1. decomposition of CH3OH* to CH3O* + H* over Ru(0001) in the presence of coadsorbed cyclopentadienyl (Cp) at 1.3 nm⁻², surface cell area 1.59 nm²: rev-vdW-DF2 (remark: this method missed its lab check on clean surfaces' barriers) energy barrier for the surface reaction from the adsorbed initial state 0.62 eV, reverse activation energy relative to the separately adsorbed products 1.29 eV
2. the reaction HCN* → CN* + H* on Ir(111) precovered with 6.8 CN per nm², 1.03 nm² cell: RPBE//rev-vdW-DF2 (remark: the barrier may be too high, as the path starts above the reactants' lowest state; the layer rearranges into a higher form than its reference, and a lower one may exist; the search may have missed a lower arrangement of the layer) energy barrier for the surface reaction from the adsorbed initial state 1.68 eV, TS energy vs. gas-phase reactant 0.93 eV, difference in gas-referenced transition-state energy between the covered and clean surfaces (covered − clean) 0.56 eV
3. the reaction Ti(CH3NCH2)(N(CH3)2)2(Cp)* → Ti(N(CH3)2)2(Cp)* + CH3NCH2* on Si/Ti-terminated C54-TiSi2(131) (axes a < b < c): optB88-vdW//rev-vdW-DF2 (remark: the same calculation in rev-vdW-DF2 missed its lab check; a bond is so stretched that an adsorbate may be little more than its pieces; the barrier may be too low, as DFT didn't follow the whole path; an earlier saddle may be higher) energy barrier for the surface reaction from the adsorbed initial state 0.35 eV
4. dissociation of adsorbed CH2CHCH2 into adsorbed CH2CHCH and H on Rh(100): RPBE//rev-vdW-DF2 energy barrier for the surface reaction from the adsorbed initial state 0.48 eV